Task: estimate the r2SCAN (our DFT code, unrelaxed) result for the As-doped a-Ti0.50Si0.50/Si contact (sample 14, dopant on Si site 4 in plane 4, with 4 Si neighbors).
Answer: segregation energy relative to the bulk -0.188 eV and Φ_Bn shift -0.528 eV

Task: estimate the PET-MAD (a learned potential) result for O migration in the +1 charge state along the Si⁰–Si²⁺–O path at the Si(001)/SiO2 interface (model B, entry 30, Si–Si distance 2.37 Å, Si–O–Si angle 143°).
Answer: ΔE of the hop 5.59 eV and activation barrier E_a for the diffusion jump 5.88 eV

Task: estimate the r2SCAN (VASP, relaxed) result for the C impurity occupying Ge site 1 in the amorphous Ni0.50Ge0.50 contact film on Ge (sample 3, neighbouring atoms: 3 Ni and 2 Ge).
Answer: segregation energy relative to the bulk -0.0155 eV, Φ_Bn shift 0.064 eV and dopant-induced volume change ΔV -10.6 Å³

Task: estimate the PET-MAD (a learned potential) result for a Σ11(113) grain boundary in Cu with O in hole 1.
Answer: segregation energy normalized by the number of defects -0.484 eV, grain boundary energy -0.389 J m⁻² and excess free volume 0.656 Å

Task: estimate the PET-MAD (a learned potential) result for Si hopping along Si¹⁺-Si¹⁺-O at a Si(111)/SiO2 interface, model A (entry 16: Si-Si 2.30 Å, Si-O-Si 135°).
Answer: ΔE of the hop -1.95 eV and activation barrier E_a for the diffusion jump 0.165 eV

Task: estimate the PET-MAD (a learned potential) result for Ga migration along the Si⁰–Si²⁺–O path at the Si(001)/SiO2 interface (model B, entry 27, Si–Si bond length 2.36 Å, Si–O–Si bond angle 143°).
Answer: ΔE of the hop 0.613 eV and activation barrier E_a for the diffusion jump 0.712 eV

Q: What does HSE06 + spin-orbit coupling give for the B-doped a-Ti0.50Si0.50/Si contact (sample 26, dopant on Si site 1 in plane 3, with 4 Si neighbors)?
A: The segregation energy relative to the bulk is -1.20 eV and the Φ_Bn shift is 0.427 eV.

Q: What does r²SCAN give for Se_Ge at the a-Ti0.33(Si,Ge)0.67/Si0.5Ge0.5 contact (plane 5, site 3, 1 Ge + 3 Si neighbours, sample 4)?
A: The dopant-induced volume change ΔV is 6.44 Å³, the E_res after dopant removal is 0.0016 eV and the absolute residual ΔV after dopant removal is 0.18 Å³.

Q: What does LDA (Quantum ESPRESSO, on a learned potential's structure) give for a (10-11) grain boundary in Ru with a vacancy at the tight site?
A: The segregation energy normalized by the number of defects is -1.71 eV and the grain boundary energy is 2.42 J m⁻².

Q: What does PET-MAD (a learned potential, grain ang: 18, relaxed ang: 12) give for a Σ13(510) grain boundary in Cu with its roomy atom taken out and S for its tight atom?
A: The segregation energy normalized by the number of defects is -0.359 eV and the excess free volume is 1.04 Å.

Task: estimate the BEEF-vdW (Quantum ESPRESSO) result for oxygen adsorbed on a Cu bilayer on Ni(111) at a strain of +1.7%.
Answer: O adsorption energy at 1/4 ML coverage -1.37 eV, ΔWF at 1/4 ML coverage 0.91 eV and perpendicular O–substrate stretch at θ = 1/4 ML 443 cm^-1

Task: estimate the PET-MAD (a learned potential) result for a Σ = 3 (112) boundary in molybdenum with oxygen occupying interstice 1 and the host atom removed from the spacious site (2-fold cell).
Answer: segregation energy normalized by the number of defects -1.51 eV, grain boundary energy 0.34 J m⁻² and excess free volume 0.521 Å